(31-40) grain boundary of ruthenium / r²SCAN (CP2K, on a learned potential's structure, mesh ang: 28, transmission mesh ang: 130) / specific grain boundary resistance: 0.724 fΩ m²
a Σ7(123) grain boundary in Cu with O for its roomy atom and its tight atom taken out / r²SCAN (our DFT code, on a learned potential's structure, cutoff ev: 550, lead ang: 30, mesh ang: 32, transmission mesh ang: 130) / specific grain boundary resistance: 0.736 fΩ m²
Σ3 coincidence site lattice (CSL) boundary on the (111) plane of Mo / LDA (SIESTA, on a learned potential's structure, basis: double-ζ polarised, mesh ang: 28, reach ang: 10, transmission mesh ang: 130) / specific grain boundary resistance: 0.726 fΩ m²
Σ = 11 (113) boundary in copper with sulfur on the large-volume substitutional site and the small-volume site vacant in a supercell 2 times the base cell / r²SCAN (our DFT code, on a learned potential's structure, transmission mesh ang: 130) / specific grain boundary resistance: 0.954 fΩ m²